According to r²SCAN, Ge5Si3 (space group P3m1) (-1.2% biaxial strain parallel to (0001)) has an energy relative to the unstrained structure of 4.412 meV atom⁻¹ and a ⟨σ∥⟩ (tension positive) of -2.619 GPa. According to r²SCAN, C8Si7Sn (space group P3m1) (+1.6% biaxial strain parallel to (0001)) has an energy relative to the unstrained structure of 9.393 meV atom⁻¹ and a ⟨σ∥⟩ (tension positive) of 8.395 GPa.